{"formula": "(101)-oriented alpha-cristobalite SiO2 with 4.9 Q3 Si-OH surface sites per nm²", "case": "band of the Si-O stretch of OH bonded to Si (mixed with the motion of the slab's own bonds; 5 modes per cell) at the reacting site after the step O-SiMe3* + Si2Cl6 → O-Si(SiCl3)Cl2* + SiMe3Cl (earlier: SiMe3(NMe2) binds at O-H and loses NMe2 as HNMe2; SiCl3 = trichlorosilyl), A_cell = 1.6 nm²", "xc": "r²SCAN+rVV10", "remark": "not checked against measurements; the product may have lower forms", "infrared band strength per cell for out-of-plane polarisation [km/mol]": 140}